Within HISS, orthorhombic As1 Ga2 Sb1 (100) in Pmn2₁ (d_slab = 8.3 Å) is found to have a calculated band gap of 1.61 eV. Measurements on bulk GaAs0.5Sb0.5 (alloy, F-43m) find a band gap of 0.81 eV.

orthorhombic Hg1 Mg1 S3 Zn1 (010) in Imm2 (d_slab = 8.0 Å) was studied in mTASK, where its ionization energy equals 5.89 eV.

monoclinic Cd3 S1 Se1 Te1 in Cc was studied in hybrid DFT (HSE06), where its calculated widest gap near the Fermi level equals 1.550 eV and its calculated gap between filled and empty levels equals 1.550 eV.

Within hybrid DFT (HSE06), a neutral missing O atom (V_O) (3-fold site) in monoclinic La1 Nb1 O8 Zr2 in C2 (supercell size: 24 atoms, reference: pure elements) (remark: doubtful: it includes the strain energy of another functional's geometry) is found to have a formation energy of 5.61 eV.